Formula	Symmetry	System	Method	Remark	Electromigration wind-force coefficient K, Z*_wind × ρ, with j parallel to the jump vector (negative = force in the direction of electron flow) [uOhm cm]
aluminum	Fm-3m	hop of a single Zr impurity into an adjacent Al vacancy, jump vector (0, 0.5, 0.5) in fractional coordinates, jump length 2.83 Å	r2SCAN + a wind-force scattering model	this method missed its lab check	-709